compound & system & functional & remark & quadrupole coupling C_Q of ¹¹⁵In [MHz] & field-gradient asymmetry η \\
\hline
amorphous In-Zn oxide (In:Zn = 2:1) & In atom (bonded to 5 O; 2.87 Å from the defect) at interstitial H (charge +1; as a hydroxyl; nearest metals Zn at 2.4 Å, Zn at 2.6 Å, In at 2.7 Å, In at 2.9 Å and In at 2.9 Å) & DFT (r2SCAN) & such values missed their lab check, which had only other elements; a learned potential made the glass & -103 & 0.14 \\